DFT results

Q: What does SG4 give for Te substituting for Cu in CuO (P42/mmc) (1 in 16)?
A: The density of states within about 0.4 eV of the Fermi level is 0.600 states/eV per atom.

Q: What does r²SCAN give for a P atom occupying a S lattice site (site 2 of 4) in ordered CdS$_{0.5}$Se$_{0.125}$Te$_{0.375}$ (Pm, #6) (1 in 8)?
A: The substitution energy is 2.05 eV.

Q: What does PET-OMAD-S (machine-learned potential) give for Zr$_3$Pt (Pm$\bar{3}$n, #223)?
A: The energy of formation is -0.59 eV/atom.

Task: estimate the r²SCAN result for the PdZnF$_6$ (11$\bar{2}$0) surface (R$\bar{3}$, #148) (7.5 Å film).
Answer: mean distance to the nearest neighbour 1.912 Å, distance between the film's outermost nuclei 7.112 Å and shortest distance between two atoms 1.869 Å

Task: estimate the GGA-PBEsol result for the Ta$_8$Pt (001) surface (Fmmm, #69) (13.6 Å film).
Answer: work function 4.81 eV

Task: estimate the DFT-LDA result for a neutral Hg vacancy (site 1 of 3) in MgHg3ZnTe5 (Cm) (30-atom cell).
Answer: calculated gap between filled and empty levels 0.000 eV

Q: What does r²SCAN give for a neutral Hf-on-Cu antisite in Hf$_4$CuZn$_3$ (P4/mmm, #123) (32-atom cell)?
A: The density of states within about 0.4 eV of the Fermi level is 0.716 states/eV per atom.

Task: estimate the r²SCAN result for In$_3$NSb$_2$ (I$\bar{4}$m2, #119).
Answer: density of states within about 0.4 eV of the Fermi level 0.218 states/eV per atom

Task: estimate the r²SCAN result for a neutral Ir vacancy (next to 4 Ir and 6 Si) in Ir3PtNi4Si8 (Pm) (32-atom cell).
Answer: density of states within about 0.4 eV of the Fermi level 0.257 states/eV per atom

Task: estimate the vdW-DF result for Hf substituting for Sc in CaScZn4 (F-43m) (1 in 4).
Answer: density of states within about 0.4 eV of the Fermi level 0.574 states/eV per atom

Q: What does PBEsol+U give for a Ru atom occupying a Ni lattice site (site 1 of 2) in La-438 (I4/mmm, #139) (1 in 6)?
A: The density of states within about 0.4 eV of the Fermi level is 0.169 states/eV per atom, the spin polarisation near the Fermi level is -48.60 %, the net spin moment of the cell is 6.81 μB and the largest spin moment on one atom is 1.340 μB.

Q: What does r²SCAN give for Sr2Au4CuSi3 (P-4m2)?
A: The lattice constant a is 4.422 Å and the lattice constant c is 10.15 Å.

Task: estimate the HSE03 result for Cs$_2$SCl$_4$Br$_2$ (I4/mmm, #139).
Answer: calculated band gap 2.56 eV

Task: estimate the HSE result for the (100) surface of BaNiAuP (P4/nmm) (7.7 Å film) (remark: doubtful: it includes the strain energy of another functional's geometry).
Answer: surface energy 0.73 J/m2

Task: estimate the r²SCAN+SOC result for the chalcopyrite BeGeN$_2$ (110) surface (8.9 Å film).
Answer: ionization energy 6.20 eV

Task: estimate the MS-PBEl result for a neutral Nb-site vacancy in PdNb$_2$S$_6$ (C2/m, #12) (27-atom cell).
Answer: density of states within about 0.4 eV of the Fermi level 0.230 states/eV per atom

Task: estimate the GGA-PBEsol result for Mg2Zn3STe4 (R3m).
Answer: volume 27.8 Å³/atom

Task: estimate the GGA-PBEsol result for Ag$_2$In$_2$GeO$_6$ (C2/m, #12).
Answer: bulk modulus 92 GPa

Task: estimate the r²SCAN+D3(BJ)-ATM result for V substituting for Cu in Cu2ZnSnS4 (I-42m) (1 in 8) (remark: doubtful: the moment doesn't fit the electron count, so bands are partly filled on this k-mesh).
Answer: calculated gap between filled and empty levels 0.000 eV

Task: estimate the HSE result for a neutral S-site vacancy in Rb$_2$Zn$_2$OS$_2$ (C2/m, #12) (28-atom cell, from the pure elements) (remark: doubtful: it includes the strain energy of another functional's geometry).
Answer: defect formation energy 3.66 eV

Task: estimate the r²SCAN+rVV10 result for ordered Na$_{0.5}$Li$_{0.5}$MnCl$_3$ (R3, #146) (remark: doubtful).
Answer: hole mass (harmonic mean over directions) 3.283 m_e

Task: estimate the r²SCAN result for Ta substituting for Hf in HfRh3Ge2 (P63/mmc) (1 in 6).
Answer: lattice constant a 4.238 Å, lattice constant c 11.61 Å, mean distance from the doped site to its 14 nearest neighbours 2.919 Å and change in volume per atom -0.542 %

Task: estimate the HSE result for the ScZrTaO$_6$ (100) surface (P4$_2$nm, #102) (7.2 Å film).
Answer: ionization energy 8.69 eV

Q: What does GGA-PBEsol give for an In atom occupying a Ga lattice site (site 3 of 3) in Sr$_2$IrPt$_3$Ga$_4$ (C222, #21) (1 in 12)?
A: The density of states within about 0.4 eV of the Fermi level is 0.432 states/eV per atom.

Q: What does r²SCAN give for a neutral Mg vacancy in NiAs-type MgSe (P63/mmc) (36-atom cell)?
A: The mean outward shift of the defect site's first shell of neighbours is 0.038 Å and the largest shift of a host atom is 0.157 Å.

Task: estimate the HSE result for Mo4Rh8CoNi3 (Cm).
Answer: calculated band gap 0.00 eV

Task: estimate the PET-OMat-S (machine-learned potential) result for ordered SrMg$_{0.5}$Cd$_{1.5}$SbBi (Cm, #8).
Answer: transverse speed of sound in a polycrystal 1.560 km/s and elastic Debye temperature 163.0 K

Q: What does TM give for a Hf atom occupying a Zr lattice site (site 1 of 2) in ZrNiSi (Imm2, #44) (1 in 8)?
A: The density of states within about 0.4 eV of the Fermi level is 0.574 states/eV per atom.

Q: What does r²SCAN+SOC give for the Ba$_2$GaSn$_6$ (110) surface (Fm$\bar{3}$m, #225) (14.4 Å film)?
A: The density of states within about 0.2 eV of the Fermi level is 0.386 states/eV per atom.

Task: estimate the GGA-PBEsol result for a neutral W vacancy in a sheet of WMoS2Te2 (36-atom cell, from the pure elements).
Answer: defect formation energy 4.59 eV

Task: estimate the Stillinger-Weber (force field) result for Zn8S2TeSe5 (Pm).
Answer: transverse speed of sound in a polycrystal 2.590 km/s and elastic Debye temperature 303.8 K

Q: What does HSE give for the (101) surface of MgZr3Co2 (P4/mmm) (11.8 Å film) (remark: doubtful)?
A: The work function is 3.86 eV.